Computed values

compound; space group; method; bulk modulus K [GPa]
La2Nb2O7; Fd-3m, no. 227; r2SCAN; 180
MgB2C2; Cmce, no. 64; r2SCAN; 165